monoclinic ScOF by HSE06 hybrid DFT -> electronic contribution to the dielectric constant 3.26, refractive index 1.81, birefringence magnitude 0.155, reflectivity below the band gap 0.083, αe 3.52 Å³ per formula unit
orthorhombic P1 Pb1 Rb1 S4 (space group P2_12_12_1) by HSE06 hybrid DFT -> electronic contribution to the dielectric constant 4.75, refractive index 2.18, birefringence magnitude 0.315, reflectivity below the band gap 0.137, αe 24.6 Å³ per formula unit
orthorhombic Ag2 Al1 Bi1 S4 (space group Pmn2_1) by HSE06 hybrid DFT -> electronic contribution to the dielectric constant 6.43, refractive index 2.54, birefringence magnitude 0.360, reflectivity below the band gap 0.189, αe 29.4 Å³ per formula unit
triclinic Ge1 Se1 Te1 (space group P1) by r2SCAN and r2SCAN+rVV10 -> electronic contribution to the dielectric constant 13.0, ionic part of the relative permittivity 3.97, refractive index 3.61, birefringence magnitude 0.843, reflectivity below the band gap 0.320, αe 17.3 Å³ per formula unit
triclinic Cl3 V1 (space group P-1) by HSE06 hybrid DFT -> electronic contribution to the dielectric constant 3.62, refractive index 1.90, birefringence magnitude 0.224, reflectivity below the band gap 0.097, αe 10.3 Å³ per formula unit
orthorhombic Cu1 K1 Se3 U1 (space group Cmcm) by HSE06 hybrid DFT -> electronic contribution to the dielectric constant 6.13, refractive index 2.48, birefringence magnitude 0.557, reflectivity below the band gap 0.180, αe 23.5 Å³ per formula unit
KGaCr2O8 (space group C2/m) by r2SCAN meta-GGA -> electronic contribution to the dielectric constant 3.30, ionic part of the relative permittivity 4.39, refractive index 1.82, birefringence magnitude 0.154, reflectivity below the band gap 0.084, αe 18.4 Å³ per formula unit
triclinic Br3 V1 (space group P-1) by r2SCAN+U+rVV10 and HSE06 -> electronic contribution to the dielectric constant 4.32, ionic part of the relative permittivity 2.05, refractive index 2.08, birefringence magnitude 0.263, reflectivity below the band gap 0.123, αe 13.8 Å³ per formula unit